DFT results

LaKC$_4$ (C2, No. 5), neutral vacancy on the La sublattice (V$_{La}$), 24-site supercell, all Δμ = 0 relative to the elemental phases / DFT-LDA (remark: doubtful: it includes the strain energy of another functional's geometry) / energy of formation 6.0 eV
Hf$_2$TiC$_2$N (I4mm, No. 107), neutral vacancy on the C sublattice (V$_{C}$) (next to 5 Hf and 1 Ti), 30-site supercell, all Δμ = 0 relative to the elemental phases / MACE-MPA-0 (machine-learned potential) / energy of formation 1.8 eV
ordered Ge$_{1.5}$Si$_{1.5}$N$_4$ (C2, No. 5), neutral vacancy on the Si sublattice (V$_{Si}$) (site 1 of 2), 28-site supercell, all Δμ = 0 relative to the elemental phases / DFT (PBEsol) / energy of formation 10.8 eV
ordered In$_{0.125}$Ga$_{0.875}$Se (P1, No. 1), neutral vacancy on the Ga sublattice (V$_{Ga}$) (site 4 of 7), 32-site supercell, all Δμ = 0 relative to the elemental phases / PBE+D3(BJ) (remark: doubtful) / energy of formation 2.3 eV
Zn$_6$S$_3$SeTe$_2$ (Pmm2, No. 25), neutral H interstitial (H$_{i}$), 24-site supercell, all Δμ = 0 relative to the elemental phases / revPBE+D3(BJ) / energy of formation 1.9 eV
zirconium chloronitride (ZrNCl), neutral vacancy on the N sublattice (V$_{N}$) in a sheet, 24-site supercell, all Δμ = 0 relative to the elemental phases / revTPSS (remark: doubtful: it includes the strain energy of another functional's geometry) / energy of formation 3.1 eV
Al$_3$Pt$_2$ (P-3m1, No. 164), neutral Pt-on-Al antisite defect (Pt$_{Al}$) (11-fold site), Al-rich chemical potentials, 45 atoms per supercell, biaxial ε$_∥$ = -0.8% in (0001) / r2SCAN meta-GGA (remark: doubtful: it includes the strain energy of another functional's geometry) / energy of formation 4.4 eV
Ga3PO7 (R3m), neutral Li interstitial, 33-atom cell, from the pure elements / DFT-LDA / energy of formation 0.3 eV
fluorite-type CoSi2 (Fm-3m), neutral Si-on-Co antisite, 24-atom cell, Co-rich / MACE-MPA-0 (machine-learned potential) / energy of formation 3.7 eV
InScSi$_2$O$_7$ (C2, No. 5), neutral native Sc interstitial (Sc$_{i}$), 33-site supercell, all Δμ = 0 relative to the elemental phases / LAK (remark: doubtful: it includes the strain energy of another functional's geometry) / energy of formation 2.4 eV
zinc-blende aluminium arsenide, neutral vacancy on the Al sublattice (V$_{Al}$), Al-rich limit, 54-atom supercell / PET-OMat-S (machine-learned potential) / energy of formation 3.9 eV
molybdenum monophosphide (MoP) (P6$_3$/mmc, No. 194), neutral vacancy on the Mo sublattice (V$_{Mo}$) (site 2 of 2), Mo-rich limit, 32-atom supercell / DFT (PBEsol) / energy of formation 1.7 eV
TaHfSe$_4$ (P-3m1, No. 164), neutral vacancy on the Ta sublattice (V$_{Ta}$), 24-site supercell, all Δμ = 0 relative to the elemental phases / PET-OMat-S (machine-learned potential) (remark: doubtful: it includes the strain energy of another functional's geometry) / energy of formation 2.9 eV
Ga$_2$In$_3$As$_3$Sb$_2$ (Cm, No. 8), neutral vacancy on the In sublattice (V$_{In}$) (next to 1 As and 3 Sb), 30-site supercell, all Δμ = 0 relative to the elemental phases / MACE-MPA-0+D3(BJ) (machine-learned potential) / energy of formation 0.7 eV
ordered In$_{0.5}$Ga$_{0.5}$S (P-6m2, No. 187), neutral In-on-Ga antisite defect (In$_{Ga}$), 32-site supercell, all Δμ = 0 relative to the elemental phases / DFT-LDA (remark: doubtful: it includes the strain energy of another functional's geometry) / energy of formation 0.1 eV
MoTaSSe$_3$ (P3m1, No. 156), neutral vacancy on the Se sublattice (V$_{Se}$) (site 1 of 3), 24-site supercell, all Δμ = 0 relative to the elemental phases / rev-vdW-DF2 (remark: doubtful: it includes the strain energy of another functional's geometry) / energy of formation 3.0 eV
AlGa$_3$N$_2$As$_2$ (Cmm2, No. 35), neutral vacancy on the Al sublattice (V$_{Al}$), 32-site supercell, all Δμ = 0 relative to the elemental phases / RPBE (remark: doubtful: it includes the strain energy of another functional's geometry) / energy of formation 1.8 eV
ordered MoS$_{0.5}$Se$_{1.5}$ (P3m1, No. 156), neutral vacancy on the Mo sublattice (V$_{Mo}$) (next to 6 Se), 24-site supercell, all Δμ = 0 relative to the elemental phases / DFT-LDA (remark: doubtful: it includes the strain energy of another functional's geometry) / energy of formation 5.3 eV
CuAgI$_2$ (P3m1, No. 156), neutral Cu-on-Ag antisite defect (Cu$_{Ag}$), 36-site supercell, all Δμ = 0 relative to the elemental phases / rVV10 (remark: doubtful: it includes the strain energy of another functional's geometry) / energy of formation -0.2 eV
VNb$_2$CN$_2$ (I4/mmm, No. 139), neutral vacancy on the Nb sublattice (v$_{Nb}$), 30-site supercell, all Δμ = 0 relative to the elemental phases / LAK (remark: doubtful: it includes the strain energy of another functional's geometry) / energy of formation 0.7 eV
SnGaTe$_2$ (P4/mmm, No. 123), neutral vacancy on the Sn sublattice (V$_{Sn}$), 32-site supercell, all Δμ = 0 relative to the elemental phases / r2SCAN meta-GGA (remark: doubtful) / energy of formation 0.4 eV
Be$_4$CdS$_3$Se$_2$ (R3m, No. 160), neutral Be-on-S antisite defect (Be$_{S}$) (site 1 of 3), 40-site supercell, all Δμ = 0 relative to the elemental phases / SevenNet-l3i5 (machine-learned potential) / energy of formation 4.4 eV
IrLiCs$_2$C$_6$N$_6$ (Fm-3m, No. 225), neutral vacancy on the Cs sublattice (V$_{Cs}$), 32-site supercell, all Δμ = 0 relative to the elemental phases / r2SCAN meta-GGA (remark: doubtful: it includes the strain energy of another functional's geometry) / energy of formation 5.8 eV
MoWS$_3$Te (P3m1, No. 156), neutral Te-on-S antisite defect (Te$_{S}$) (site 1 of 3), 24-site supercell, all Δμ = 0 relative to the elemental phases / DFT-LDA (remark: doubtful: it includes the strain energy of another functional's geometry) / energy of formation 1.5 eV